First-principles data

According to AMSET without the carriers' screening of phonons (r²SCAN's bands fitted to HSE06's, with spin-orbit coupling), CuCdAlS₃ in Cm, No. 8 has an electron mobility at 900 K (AMSET) of 44 cm²/Vs, an AMSET-calculated power factor (PF) at 900 K, maximised over electron concentration of 5.1 μW/(cm K²), an n-type Seebeck coefficient S (10¹⁹ cm⁻³, 900 K, AMSET) of -256 uV/K, a peak dimensionless figure of merit for electron carriers at 900 K with an assumed phonon thermal conductivity κph of 0.36, an AMSET electron mobility along the second-best axis at 900 K of 43 cm²/Vs and an inverse electron lifetime due to polar phonons in the impurity-free crystal at 900 K of 145.1 per ps.